Simulation summary

According to r2SCAN+rVV10, free-standing α-Al2O3 in the corundum structure (R-3c, (0001) slab, thickness = 7 cation layers) (indexed on a 4.8 × 4.8 × 13.0 Å cell, 2×2 cell, bare, doped with 2 N for O and 1 O vacancy per 78 Å² cell, dopants in the second cation layer) (remark: not checked against measurements; includes a move of the O vacancy to the surface; the k-mesh can miss a band edge) has an ionisation energy I for the face near the dopant sites of 6.24 eV, an ionization energy at the surface far from the dopants of 5.35 eV, an E_vac − E_CBM at the surface near the dopants of 2.34 eV, a χ (surface far from the dopants) of 1.45 eV and a calculated VBM–CBM gap (counting any surface states) of 3.90 eV.

According to PBEsol on r2SCAN geometries, substitutional tantalum on an molybdenum site in a-Mo2C (averaged over sites) (remark: not checked against measurements; a learned potential made the glass; sites were chosen for an easy hop of the host's atom) has an Eb(solute–V_Mo), neighbouring pair, positive for attraction of 0.09 eV, a jump barrier into an adjacent molybdenum vacancy of 0.82 eV and a relative activation energy for vacancy hopping vs Mo (barrier difference less binding) of -0.26 eV.

According to harmonic transition-state theory on rev-vdW-DF2, the decomposition of CH3CCH* to CH3CC* + H* over Al/Ni-terminated NiAl(110) in the presence of coadsorbed Al(CH3) (5.3 nm⁻²) (slab area 0.94 × 10⁻¹⁴ cm² per cell) (remark: this method missed its lab check on clean surfaces' barriers; the layer rearranges into a higher form than its reference, and a lower one may exist) has a log10 of the forward rate constant in s⁻¹ at 200 °C of -2.4, a log10 of the forward rate constant in s⁻¹ at 300 °C of 0.6, a log10 of the forward rate constant in s⁻¹ at 400 °C of 2.7 and a log10 of the site-normalized backward rate constant in s⁻¹ at unit coverages, 300 °C of 2.3.

According to binary-encounter-Bethe (BEB) theory on G0W0 levels//ωB97X-D3(BJ), gaseous SbO (name: antimony monoxide) (remark: not checked against measurements) has a total electron impact ionisation cross-section at 50 eV of 6.22 Å², a total electron impact ionisation cross-section at 70 eV of 6.38 Å², a total electron impact ionisation cross-section at 100 eV of 6.08 Å², a total electron impact ionisation cross-section at 200 eV of 4.71 Å², a total electron impact ionisation cross-section at 500 eV of 2.72 Å² and a total electron impact ionisation cross-section at 1000 eV of 1.64 Å².

At the DFT-HSE06 level, Hf on Ga's site next to Li on Ga's site in β-Ga2O3 in C2/m (charge +1, spin 1, on the Ga site with 4 O at a mean 1.84 Å and the Ga site with 6 O at a mean 2.00 Å, about C1 symmetry, nucleus: Ga with 4 O at 1.82 to 1.89 Å, 3.55 Å from the atom with the most spin) shows a site spin magnetisation (Voronoi-cell integration) of -0.006 electrons, a s-projected spin magnetization within the atom's PAW sphere of -0.005 electrons, a p-projected spin magnetization within the atom's PAW sphere of -0.010 electrons and a Nd↑ − Nd↓ in the atom's PAW sphere of 0.005 electrons.

At the r2SCAN molecular dynamics level, one impact of a neutral 50 eV Ar atom on β-Si3N4(0001) with 6.0 NH2 and 6.0 NH per nm², after 4.0 exchanges per nm² of NH2 for F (incident along the normal, aimed at a point 0.1 Å from the highest Si atom, on a line that passes 0.54 Å from H 0.8 Å above the top and 0.95 Å from N at the top, slab at 0 K, at the moment of the greatest force on the projectile) (remark: one trajectory, not a mean) shows a total force on the impinging particle of 35.6 eV/Å, a projectile distance to the closest silicon atom of 1.59 Å, a depth of the incident particle beneath the highest host atom (negative when above) of 0.17 Å and a projectile's kinetic energy of 10.72 eV.

At the PW6B95-D3(BJ)//ωB97X-D3(BJ) level, the gas-phase AlHF2···BH3 adduct formed prior to ligand exchange to AlH2F and BH2F (calculated as a singlet) (remark: not checked against measurements) shows a relative enthalpy ΔH at 298 K (isolated reactants taken as zero) of -155.4 kJ mol⁻¹.

At the optB88-vdW//rev-vdW-DF2 level, the reaction SiH(CH3)3* → Si(CH3)3* + H* on Ru(0001) precovered with 9.8 O per nm² (1.02 nm² cell) (remark: the same calculation in rev-vdW-DF2 missed its lab check on clean surfaces' barriers; the clean surface's value is doubtful; it binds differently on the clean surface) shows a difference in gas-referenced transition-state energy between the covered and clean surfaces (covered − clean) of -0.71 eV.